DFT results

Within LDA, ZnC<sub>2</sub>N<sub>2</sub>S<sub>2</sub> (space group C2/c, #15) is found to have a mean electron effective mass of 1.09 m_e.
Within rSCAN, CdSc<sub>2</sub>S<sub>4</sub> (space group R-3m, #166) is found to have a mean electron effective mass of 0.88 m_e.
Within r2SCAN, SrYAgSe<sub>3</sub> (space group Cmcm, #63) ((100) in-plane biaxial strain of +1%) is found to have a mean electron effective mass of 0.69 m_e.
Within PBEsol, SrPb<sub>4</sub>O<sub>5</sub> (space group C2/m, #12) (remark: doubtful) is found to have a mean electron effective mass of 0.29 m_e.
Within PBEsol, NiS2O7 (space group P-1) (remark: doubtful) is found to have a mean electron effective mass of 2.26 m_e.
Within PBEsol, 21H-SiC (space group P3m1) (+1% biaxial strain in the (0001) plane) is found to have a mean electron effective mass of 0.47 m_e. Experimentally, unstrained SiC (α, P63mc) has an electron mass of 0.6 m_e (averaged effective mass).
Within non-SCC DFTB+LJ (tight binding), C<sub>22</sub>H<sub>18</sub>B<sub>2</sub> (space group P2<sub>1</sub>/c, #14) (pressurized to 2 GPa) is found to have a mean electron effective mass of 8.09 m_e.
Within mBJ, Sr<sub>2</sub>Sc<sub>2</sub>O<sub>5</sub> (space group P4/mmm, #123) is found to have a mean electron effective mass of 0.88 m_e.
AgAlSe<sub>2</sub> (space group Ibam, #72) was studied in HSE06 (remark: doubtful: it relaxed to a cell whose proportions differ from the given one's by over 8%), where its mean electron effective mass equals 0.26 m_e.
Within r2SCAN, kaliochalcite (KH<sub>3</sub>Cu<sub>2</sub>S<sub>2</sub>O<sub>10</sub>) (remark: doubtful) is found to have a mean electron effective mass of 8.65 m_e.
C2Cl6Se (space group P21/m) (at 3 GPa) was studied in r2SCAN+D3(BJ) (remark: doubtful), where its mean electron effective mass equals 1.43 m_e.
RbCdCl2Br (space group P4/mmm) was studied in HSE06, where its mean electron effective mass equals 0.24 m_e.
AgAlO2 (space group P63/mmc) was studied in rMGGAC, where its mean electron effective mass equals 0.53 m_e.
Within LDA, half-Heusler ZrPdPb (space group F-43m) is found to have a mean electron effective mass of 0.51 m_e.
Within rev-vdW-DF2, CuC<sub>6</sub>F<sub>5</sub> (space group Cmcm, #63) is found to have a mean electron effective mass of 1.50 m_e.
PdTe2Br6 (space group P-1) was studied in rVV10, where its mean electron effective mass equals 0.70 m_e.